DFT results

crystal; space group; case; functional; remark; result
monoclinic YSc3Al4N8; Cm, monoclinic; neutral vacancy on the Sc sublattice (site 3 of 3), 64 atoms per supercell, pure elements as reference; DFT-PBEsol; -; defect formation energy 8.56 eV
SrLaZn2Si2; P-3m1; (11-20) surface, 8.4 Å film; HISS; -; density of states within about 0.2 eV of the Fermi level 0.319 states/eV per atom
tetragonal NbRh4Al5; P4/mmm, tetragonal; -; hybrid DFT (HSE06); -; computed band gap 0.00 eV
(001)-oriented orthorhombic LuSn2 surface; Cmcm, orthorhombic; film thickness 8.5 Å; r2SCAN+SOC; -; density of states within about 0.2 eV of the Fermi level 0.527 states/eV per atom
MgSc2Au4In; -; (11-20)-oriented film, t_film ≈ 12 Å, surface ∥ parent {110}_cubic, outermost In → Ga; DFT-PBEsol; -; work function 4.03 eV
tetragonal SrAuCuGe2; I-4m2, tetragonal; -; PET-OMat-S (machine-learned potential); without LO-TO splitting; top optical phonon 199 cm-1
211 MAX phase V2AlC; -; Cu incorporated on the Al sublattice, dopant: Cu, 25%; DFT (LDA); -; density of states within about 0.4 eV of the Fermi level 0.556 states/eV per atom
tetragonal Zr5AlPb2; I4/mcm, tetragonal; -; DFT-PBEsol; -; "density of states within about 0.4 eV of the Fermi level 0.964 states/eV per atom; shear modulus (Hill average) 55.89 GPa; Young's modulus (Hill average) 143.5 GPa; elastic constant C11 203.1 GPa; elastic constant C12 86.89 GPa; elastic constant C13 62.64 GPa"
cubic WMo2Cr; F-43m, cubic; Sb incorporated on the Cr sublattice, 1/8 substitution; PET-OMat-S (machine-learned potential); -; substitution energy 1.71 eV
monoclinic Fe2P2O7; C2/m, monoclinic; Ge incorporated on the P sublattice, 1/6 substitution; vdW-DF-cx; -; "net spin moment of the cell 25 μB; largest spin moment on one atom 3.756 μB"
monoclinic HfTiS3Se; Cm, monoclinic; N incorporated on the S sublattice (site 6 of 6), 1/18 substitution; rev-vdW-DF2; doubtful: it includes the strain energy of another functional's geometry; substitution energy 0.99 eV
monoclinic CaLaAl2Si2; C2/m, monoclinic; -; SevenNet-0 (machine-learned potential); -; "elastic constant C44 22.02 GPa; Poisson's ratio (Hill average) 0.311; longitudinal speed of sound in a polycrystal 4.851 km/s; transverse speed of sound in a polycrystal 2.540 km/s; elastic Debye temperature 298.0 K"
MnGaGe; I4/mmm; -; DFT-PBEsol; -; volume 14.4 Å³/atom
γ-Si3N4; -; -; DFT (LDA); doubtful; hole mass (harmonic mean over directions) 0.760 m_e
TaIrSi; Pnma; -; r2SCAN+D3(BJ); -; density of states within about 0.4 eV of the Fermi level 0.261 states/eV per atom
KCuFCl2; I4/mcm; (100) surface, 7.0 Å film; DFT-PBEsol; -; surface energy 0.21 J/m2
AlCl3; R-3; sheet, 2 layers; rVV10; -; computed band gap 5.23 eV
orthorhombic La3LuNi4Sn2; Amm2, orthorhombic; -; DFT (r2SCAN); -; energy of formation -0.53 eV/atom
SrCa2O3; P-3m1; (10-10) surface, 6.0 Å film; hybrid DFT (HSE06); -; surface energy 1.85 J/m2
orthorhombic Nb3Co4Ge4; Immm, orthorhombic; -; HISS; -; computed band gap 0.00 eV
trigonal ScInN2; P3m1, trigonal; -; DFT (r2SCAN); -; energy of formation -1.01 eV/atom
monoclinic Hf2ZrS4Te2; C2/m, monoclinic; isolated sheet, 1-layer slab; r2SCAN+D3(BJ); -; ionization energy 5.22 eV
cubic LaYZnAl; F-43m, cubic; neutral Al on the Y site, 32 atoms per supercell, pure elements as reference; DFT-PBEsol; -; defect formation energy 0.70 eV
Sr3CaZn2; -; (110)-oriented film, ~8 Å thick; DFT-PBEsol; -; density of states within about 0.2 eV of the Fermi level 0.946 states/eV per atom